Simulation summary

When diamond-cubic germanium [#227] is calculated with rSCAN, the G$_H$ is 54.85 GPa, the Young's modulus (Voigt–Reuss–Hill average) is 131.5 GPa, the elastic tensor component C$_{11}$ is 127.3 GPa, the elastic tensor component C$_{12}$ is 45.47 GPa, the elastic tensor component C$_{44}$ is 66.75 GPa and the ν$_{VRH}$ is 0.199. Experiment gives it a shear modulus of 54.5 GPa (isotropic aggregate from single-crystal data), a Young's modulus of 138 GPa, a C11 of 129 GPa (single crystal, 300 K), a C12 of 48 GPa (cubic, single crystal, 298 K), a C44 of 66.66 GPa (single crystal, 298 K) and a Poisson's ratio of 0.278 (close to -s12/s11, cube-axis value).
When Sc$_3$Cd$_2$AgSn$_3$ [#38] is calculated with SevenNet-0 (machine-learned potential), the G$_H$ is 4.23 GPa, the Young's modulus (Voigt–Reuss–Hill average) is 12.43 GPa, the maximum zone-centre vibrational frequency of the computational cell is 175.0 1/cm and the formation energy referenced to the P$\bar{6}$2m phases of ScAgSn and ScCdSn is -9.726 meV atom⁻¹.